Computed values

With r²SCAN+rVV10, we obtain for bis(cyclopentadienyl)dimethylhafnium adsorbed on TiN(111), with a full layer of O in the places of the next N, and H on one O in three (0.93 nm² cell) a shortest distance from the molecule's H to the surface's H of 1.78 Å and a net Bader charge of the adsorbed molecule of 0.05 e.

Calculations on SiH4 adsorbed on amorphous Si2N2O with 1.7 NH2, 3.4 OH and 3.4 NH per nm² (1.18 nm² cell) with r²SCAN+rVV10 (remark: one patch of a glass that a learned potential made; the slab has a lower form) yield a shortest distance from the molecule's H to the surface's H of 2.20 Å and a net Bader charge of the adsorbed molecule of 0.01 e.

Calculations on H2 adsorbed on a-Al2O3 with chemisorbed Ru(CO)3(tmm·H) (OH: 7.2 nm⁻², bound through O, formed from Ru(tmm)(CO)3 + O-H*) (1.11 nm² cell) with r²SCAN+rVV10 (remark: one patch of a glass that a learned potential made; the precursor's own reaction is doubtful; the slab has a lower form) yield a shortest distance from the molecule's H to the surface's H of 2.23 Å and a net Bader charge of the adsorbed molecule of 0.00 e.

Calculations on tricarbonyl(trimethylenemethane)ruthenium adsorbed on a full inhibitor layer of acetylacetone (enol) (bound by Hacac + OH* → C5H7O2* + H2O; 2.8 per nm²) on wurtzite CoO(0001) with 5.7 bridging OH per nm² (a model of native cobalt oxide) (1.40 nm² cell) with r²SCAN+rVV10 yield a shortest distance from the molecule's H to the surface's H of 2.15 Å, a height of the precursor's Ru above the undisturbed layer's top heavy atom of 2.1 Å and a net Bader charge of the adsorbed molecule of -0.02 e.

With r²SCAN+rVV10, we obtain for (benzene)(1,3-cyclohexadiene)ruthenium adsorbed on AlN(0001), with NH2 on three in four of the top Al atoms and NH3 on the rest (1.00 nm² cell) (remark: the polar slab has an unscreened field) a shortest distance from the molecule's H to the surface's H of 2.10 Å and a net Bader charge of the adsorbed molecule of -0.01 e.

With r²SCAN+rVV10, we obtain for tetrakis(dimethylamido)hafnium adsorbed on a full inhibitor layer of hexamethyldisilazane (bound by SiMe3(NHSiMe3) + H* → SiC3H9* + SiC3H11N; 2.5 per nm²) on amorphous HfO2 with 6.7 OH per nm² (1.19 nm² cell) (remark: one patch of a glass that a learned potential made) a shortest distance from the molecule's H to the surface's H of 2.01 Å, a height of the precursor's Hf above the undisturbed layer's top heavy atom of 1.1 Å and a net Bader charge of the adsorbed molecule of 0.01 e.